First-principles data

compound & space group & method & formation energy per atom [eV per atom] \\
\hline
LaRh$_2$Si$_2$ & No. 139 & r2SCAN & -1.13 \\